gaseous Pt(CO)3(CNMe), name: tricarbonyl(methyl isocyanide)platinum
functional: ωB97X-D3(BJ)
shortest Pt-C distance (center to ligand): 1.961 Å
longest Pt-C distance (center to ligand): 2.048 Å
smallest C-Pt-C angle: 108 degrees
largest C-Pt-C angle: 111 degrees